Calculated properties

β-Ga2O3, (V(Ga)–F(O)) defect complex, charge +1, spin 3/2, on the Ga site with 4 O at a mean 1.84 Å and the O site with 3 Ga at a mean 1.91 Å, about Cs symmetry, nucleus: Ga with 6 O at 1.93 to 2.07 Å, 1.99 Å from the atom with the most spin, mean of 2 alike
functional: PBEsol on HSE06 geometries
remark: the ground state is unsure
⁶⁹Ga quadrupole coupling constant: 10.4 MHz
Voronoi atomic spin population ρ: -0.006 electrons

GaN, Ti(Ga) defect, charge 0, spin 1/2, about Cs symmetry, nucleus: Ga with 4 N at 1.94 to 1.96 Å, 3.16 Å from the atom with the most spin, mean of 2 alike
functional: PBEsol on HSE06 geometries
⁶⁹Ga quadrupole coupling constant: -4.17 MHz
Voronoi atomic spin population ρ: 0.006 electrons

InGaZnO4 (P2/m), F(i) defect, Ga and Zn ordered in rows, charge 0, spin 1/2, about Cs symmetry, nucleus: Ga with 5 O at 1.90 to 2.00 Å, 2.0 Å from the atom with the most spin
functional: PBEsol on HSE06 geometries
⁶⁹Ga quadrupole coupling constant: 10.8 MHz
Voronoi atomic spin population ρ: -0.007 electrons